Computed values

NaLiS₂ (P3m1), +1.5% biaxial strain in the (0001) plane, other dimensions held by GW (G₀W₀@PBE) → theoretical smallest direct gap 2.814 eV
Mo₂SeTe₃ (P3m1), +1% uniaxial strain along [11-20] by HSE06@PBE → theoretical smallest direct gap 1.402 eV
BaCaTi₂O₆ (Pmm2), +4.5% uniaxial strain along [010] by GW (G₀W₀@PBE) → theoretical smallest direct gap 3.721 eV
Mg₂ZnO₃ (P3m1) by HSE06@PBE → theoretical smallest direct gap 3.839 eV
Sc₂InGaO₆ (R3), +3% uniaxial strain along [1-100] by HSE03 → theoretical smallest direct gap 4.582 eV
Ge₅Si₃ (Cm) by optB88-vdW → theoretical smallest direct gap 0.249 eV
W4Te7S (Cm) by HSE06@PBE → theoretical smallest direct gap 1.181 eV
gallium phosphide (GaP) (R-3m) by RPBE → theoretical smallest direct gap 1.108 eV; vs experimental value: GaP (F-43m): smallest direct gap 2.88 eV (0 K, optical absorption)
ScInGa2O6 (R3) by GLLB-SC → theoretical smallest direct gap 5.203 eV
SnSSe (P3m1), -1.2% biaxial strain in the (0001) plane by LDA (remark: doubtful: the gap is so narrow that the bands may be crossed or inverted) → theoretical smallest direct gap 0.623 eV
Li5NCl2 (R-3m), at 6 GPa by HSEsol → theoretical smallest direct gap 3.665 eV
AlB₃As₄ (Pmm2) by HSE06@PBE → theoretical smallest direct gap 1.503 eV
Na₂HgI₄ (I-4) by PBEsol → theoretical smallest direct gap 2.226 eV
NbAlC₂ (P3m1), on the lattice of NbSiC2 by r2SCAN → theoretical smallest direct gap 0.796 eV
tetragonal PbTiO3 (P4mm), +2% biaxial strain in the (001) plane, other dimensions held by PBEsol → theoretical smallest direct gap 2.134 eV
WMoSeTe₂S (P3m1), +0.5% biaxial strain in the (0001) plane by rev-vdW-DF2 → theoretical smallest direct gap 0.797 eV